Computed values

When a surface Si atom (bonded to 4 O, and to N of the adsorbate; 1.5 Å below the adsorbate-free surface's top heavy atom) beside intact adsorbed N2H4 on dried amorphous SiO2, with strained, exposed Si and 1.4 free OH per nm² (coverage 0.69 per nm²) is calculated with PBEsol ΔSCF on r2SCAN+rVV10 geometries (remark: its lab check passed, but had no case like this; one small patch, and a learned potential made the glass; the surface is metastable, as it has a lower form), the Si 2p3/2 BE (vs. E_vac of the adsorbate-free surface, one-point calibration to experiment) is 109.02 eV and the Si 2p3/2 CLS relative to the substrate component is 0.45 eV.

When gaseous W(OMe)4 (name: tetramethoxotungsten) is calculated with ωB97M-V//ωB97X-D3(BJ), the W 5d contribution to the orbital occupied by the extra electron at the optimized anion geometry is 80 %, the O 2p contribution to the orbital occupied by the extra electron at the optimized anion geometry is 10 % and the root-mean-square radius of the excess electron's orbital at the optimized anion geometry is 1.4 Å.

We ran LAK on delta-Ga3Ni5 (crystal structure from r2SCAN, cell edges c, a, b in order of increasing length) and found that its average Fermi velocity is 4.32 ×10⁵ m/s.

We ran DD-RSH-CAM on As on Nb's site in ferroelectric LiNbO3 (R3c) and found that its q_min (lowest stable charge state) is -2 e.